Simulation summary

At the SevenNet-l3i5 (machine-learned potential) level, K4H2O2BrCl in Pm shows a bulk modulus of 14 GPa.